Calculated properties

| Crystal | Space group | Case | Functional | Energy relative to the ordered P3 structure [meV per atom] |
|---|---|---|---|---|
| GeO8Si3 | P321, #150 | ordering with P321 symmetry, 50% of pairs unlike | rigid-ion Morse (force field) | -0.006 |